First-principles data

We ran GGA-PBEsol on an As_{C} center (site 1 of 3) in SnSi5C3Ge3 in Pmm2 (sublattice concentration 1/12) and found that its substitution energy is -0.49 eV.
When a W_{Nb} center in Nb2Ru6B in Fm-3m (sublattice concentration 1/8) is calculated with optB86b-vdW (remark: doubtful: it includes the strain energy of another functional's geometry), the substitution energy is 0.70 eV.
When a Br_{Se} center (6-fold site) in Sb10Se3 in R-3m (sublattice concentration 1/12) is calculated with r2SCAN+D3(BJ), the substitution energy is 0.29 eV.
When an Al_{Ga} center in LaY2Ga6 in P-31m (sublattice concentration 1/18) is calculated with r2SCAN+SOC (remark: doubtful: it includes the strain energy of another functional's geometry), the substitution energy is 0.38 eV.
When Cd substituting for Zn (site 1 of 4) in MgZn7O8 in C2/m (1 in 21) is calculated with r2SCAN-L (remark: doubtful: it includes the strain energy of another functional's geometry), the substitution energy is 0.98 eV.
When a Ni_{Pd} center in Mg5PdZn2 in Fmmm (sublattice concentration 1/4) is calculated with GGA-PBEsol, the substitution energy is 1.49 eV.
When a Hg_{Al} center (next to 1 In and 3 Se) in InGa2AlSe4 in P3m1 (sublattice concentration 1/6) is calculated with HSE06+D3(BJ) (remark: doubtful: it includes the strain energy of another functional's geometry), the substitution energy is 1.57 eV.
When a Se_{As} center (next to 4 Ga) in Ga4BAs5 in I-4 (sublattice concentration 1/15) is calculated with rSCAN (remark: doubtful: it includes the strain energy of another functional's geometry), the substitution energy is 0.81 eV.
We ran r²SCAN on a Pb_{In} center (site 2 of 6) in In6NP3As2 in Pm (sublattice concentration 1/12) and found that its substitution energy is 1.22 eV.
When a Cd_{Mg} center in MgScCu2 in Fm-3m (sublattice concentration 1/8) is calculated with vdW-DF2 (remark: doubtful: it includes the strain energy of another functional's geometry), the substitution energy is 0.24 eV.
When a Pb_{Al} center in Heusler TaCo2Al (sublattice concentration 1/8) is calculated with GGA-PBEsol, the substitution energy is 2.85 eV.
We ran PET-OMat-S (machine-learned potential) on a Mg_{Ti} center in TiPdSi in Pnma (sublattice concentration 1/8) and found that its substitution energy is 1.06 eV.
When vanadium replacing Mo in MoN (molybdenum mononitride) in P3m1 (sublattice concentration 1/18) is calculated with HSE (remark: doubtful: the cell isn't fully relaxed), the substitution energy is -2.21 eV.
We ran PET-OMat-S (machine-learned potential) on Sb substituting for S in MgHgS2 in R-3m (1 in 14) and found that its substitution energy is 2.47 eV.
When a Cl_{O} center in CaOF in C2/m (sublattice concentration 1/8) is calculated with HSE, the substitution energy is 1.70 eV.
We ran SevenNet-0 (machine-learned potential) on a Cd_{Mg} center in CaMgIn in I4/mmm (sublattice concentration 1/10) and found that its substitution energy is -0.19 eV.
We ran r²SCAN on a Te_{Se} center in cubic sodium tetraselenophosphate (sublattice concentration 1/16) and found that its substitution energy is 0.62 eV.
We ran r2SCAN+SOC on a Bi_{Sb} center (site 3 of 4) in In5Ga2Sb7 in I-4m2 (sublattice concentration 1/14) (remark: doubtful: it includes the strain energy of another functional's geometry) and found that its substitution energy is 0.44 eV.
When a Sc_{W} center in WAs2 (tungsten diarsenide) in C2/m (sublattice concentration 1/12) is calculated with r²SCAN, the substitution energy is -2.43 eV.
When Pd substituting for Ta in Ta2Si in I4/mcm (1 in 16) is calculated with SevenNet-0 (machine-learned potential), the substitution energy is 0.50 eV.
We ran GGA-PBEsol on a Sc_{Er} center in double perovskite Cs2NaErCl6 (sublattice concentration 1/4) (remark: doubtful: the cells may be in different spin or electronic states, so their differences needn't come from the stated change) and found that its substitution energy is -0.64 eV.
We ran r²SCAN on a P_{S} center (site 1 of 3) in TiPt4S3Se7 in P3m1 (sublattice concentration 1/9) (remark: doubtful: it includes the strain energy of another functional's geometry) and found that its substitution energy is 0.49 eV.
We ran r²SCAN on a Nb_{Bi} center in La2BiO2 in I4/mmm (sublattice concentration 1/5) and found that its substitution energy is 4.85 eV.
When a N_{O} center in Sc3PdO in Cmcm (sublattice concentration 1/6) is calculated with r²SCAN, the substitution energy is 2.30 eV.
When a Zn_{Pt} center (next to 4 Pt and 8 Ti) in Ti5Pt3 in Cmmm (sublattice concentration 1/12) is calculated with r²SCAN, the substitution energy is 1.32 eV.
We ran MACE-MPA-0 (machine-learned potential) on a Sb_{Ge} center (site 1 of 2) in UCo2Ge2 in Cmmm (sublattice concentration 1/12) and found that its substitution energy is 0.61 eV.
We ran BEEF-vdW on a Hf_{Sr} center (9-fold site) in Sr2Ir2InSi in P4mm (sublattice concentration 1/8) and found that its substitution energy is 0.63 eV.
When Ni substituting for Al in CuHg2AlTe4 in Pmn21 (1 in 4) is calculated with r2SCAN+rVV10 (remark: doubtful), the substitution energy is 1.71 eV.
We ran r²SCAN on a Re_{Si} center in SrSi2-type barium disilicide (sublattice concentration 1/16) and found that its substitution energy is 1.80 eV.
When an Y_{Ta} center in Ta2O5 (tantalum pentoxide) in Cmmm (sublattice concentration 1/8) is calculated with SevenNet-l3i5 (machine-learned potential), the substitution energy is 2.88 eV.
We ran SG4 on Sb substituting for Al in β1-Cu3Al in Fm-3m (1 in 8) and found that its substitution energy is 1.23 eV.
When an Al_{Si} center in Zr5Si3 in P-31m (sublattice concentration 1/18) is calculated with HSE, the substitution energy is 1.33 eV.